Calculated properties

Calculations on the Ge_{C}–O_{C} center in diamond (C) (charge -1, spin 1/2, about C1 symmetry, nucleus: C with 4 C at 1.48 to 1.56 Å, 1.48 Å from the atom with the most spin) with hybrid DFT (HSE06) yield a smallest-magnitude principal value of the ¹³C hyperfine tensor of -22.8 MHz, an intermediate-magnitude principal value of the ¹³C hyperfine tensor of -27.0 MHz, a largest-magnitude principal component of the carbon-13 HFC tensor of -28.0 MHz and a core spin-polarisation contribution to the ¹³C Fermi contact term of 2.99 MHz.

Calculations on the P_{Si}–F_{i} center in 4H-CSi [P63mc, #186] (4H polytype, charge +1, spin 1/2, on the quasi-cubic site of Si, about C1 symmetry, nucleus: C with 1 P at 1.77 Å, 2 Si at 1.83 to 1.90 Å and 1 F at 2.02 Å, with the most spin) with hybrid DFT (HSE06) (remark: this charge is never the stable one) yield a smallest-magnitude principal value of the ¹³C hyperfine tensor of 17.5 MHz, an intermediate-magnitude principal value of the ¹³C hyperfine tensor of 18.3 MHz, a largest-magnitude principal component of the carbon-13 HFC tensor of 218 MHz and a core spin-polarisation contribution to the ¹³C Fermi contact term of -78.2 MHz.